DFT results

compound  case  functional  remark  ⁶⁷Zn HFC tensor eigenvalue of least magnitude [MHz]  ⁶⁷Zn principal hyperfine coupling constant (intermediate in magnitude) [MHz]  zinc-67 hyperfine interaction along the principal axis of strongest coupling [MHz]
B4 ZnO  substitutional Rh on the Zn site (Rh_Zn), charge 0, spin 3/2, about C3v symmetry, nucleus: Zn with 4 O at 1.96 to 1.98 Å, 3.27 Å from the atom with the most spin, mean of 6 alike  HSE06  the isotropic part lacks core polarization  -0.58  -0.72  -1.21